Computed values

crystal, symmetry, case, method, electron work function [eV]
cubic Ti6Ga2O, Fm-3m, "(111) facet, 18.5 Å thin film", DFT-PBEsol, 4.34